At the r2SCAN level, scheelite-type LuVO4 shows a frequency of the lowest Γ-point optical mode (negative values denote imaginary frequencies) of 113.8 cm⁻¹.